Formula	Symmetry	Method	Result
NbNi4Ga	C2/m	r²SCAN	ρλ figure of merit along the worst transport axis 27.1 ×10⁻¹⁶ Ω m²
NH4I	P4/nmm	r2SCAN+rVV10	electron effective mass in the ab plane 0.30 m0; effective electron mass in the c direction 0.33 m0